Q: What does r2SCAN+rVV10 give for CsSn2I5 (I4/mcm)?
A: The formation enthalpy is -0.86 eV/atom.

Experiment gives KICl4 (monoclinic, H0_10, P21/c) a formation enthalpy of -570 kJ/mol (298 K).
Task: estimate the r2SCAN result for potassium tetrachloroiodate (KICl4) (I4/mcm).
Answer: formation enthalpy -0.99 eV/atom